[ωB97X-D3(BJ)] protonolysis reaction Zr(NH₂)F₃(g) + NH₃(g) → Zr(NH₂)₂F₂(g) + HF(g): internuclear separation of the reacting Zr–F bond in the first reactant = 1.91 Å, Zr–F Mayer bond order in the first reactant (reacting bond) = 0.90, q(Zr) (Hirshfeld, reactant 1) = 0.97 e, reacting H-N bond distance in reactant 2 = 1.01 Å, Mayer bond order (MBO) of the reactive H–N bond in the second reactant = 1.00